Computed values

We ran SevenNet-0 (machine-learned potential) on Ag1 Cl6 Na1 Sn2 in R3 and found that its lowest Γ-point phonon frequency excluding acoustic modes (imaginary reported as negative) is 28.66 cm⁻¹.